Calculated properties

When Mg2 N3 P1 (Cmc2_1) is calculated with r2SCAN, the mean vibrational wavenumber of the Mg sublattice is 328 1/cm, the mean vibrational wavenumber of the P sublattice is 568 1/cm and the mean vibrational wavenumber of the N sublattice is 610 1/cm. We ran r2SCAN on B2 ScMg (Pm-3m) and found that its mean vibrational wavenumber of the Sc sublattice is 152 1/cm and its mean vibrational wavenumber of the Mg sublattice is 213 1/cm. We ran r2SCAN on Mg3 O8 Ta2 (C2/c) and found that its mean vibrational wavenumber of the Mg sublattice is 337 1/cm, its mean vibrational wavenumber of the Ta sublattice is 177 1/cm and its mean vibrational wavenumber of the O sublattice is 466 1/cm. When Ag2 Ba1 S4 V1 (I222) is calculated with r2SCAN, the mean vibrational wavenumber of the Ag sublattice is 71 1/cm, the mean vibrational wavenumber of the Ba sublattice is 75 1/cm, the mean vibrational wavenumber of the V sublattice is 252 1/cm and the mean vibrational wavenumber of the S sublattice is 211 1/cm. When Co2 O7 Pt2 (Fd-3m) is calculated with r2SCAN+U, the average phonon frequency ⟨ω⟩ is 371 1/cm, the equivalent Debye temperature for the first phonon frequency moment is 712 K, the largest phonon DOS gap is 111 1/cm, the zero-point energy is 69.1 meV atom⁻¹ and the specific heat at constant volume at 298 K is 0.333 J/(g K). When O7 Sr1 V3 (Pnma) is calculated with r2SCAN+U, the mean vibrational wavenumber of the Sr sublattice is 132 1/cm, the mean vibrational wavenumber of the V sublattice is 364 1/cm and the mean vibrational wavenumber of the O sublattice is 442 1/cm. When B6 Ba7 Fe1 O18 (R-3) is calculated with r2SCAN+U, the mean vibrational wavenumber of the Ba sublattice is 93 1/cm, the mean vibrational wavenumber of the Fe sublattice is 217 1/cm, the mean vibrational wavenumber of the B sublattice is 850 1/cm and the mean vibrational wavenumber of the O sublattice is 426 1/cm. When Al2 O1 Si1 (I-42d) is calculated with r2SCAN, the average phonon frequency ⟨ω⟩ is 310 1/cm, the equivalent Debye temperature for the first phonon frequency moment is 594 K, the largest phonon DOS gap is 0 1/cm, the zero-point energy is 57.6 meV atom⁻¹ and the specific heat at constant volume at 298 K is 0.829 J/(g K).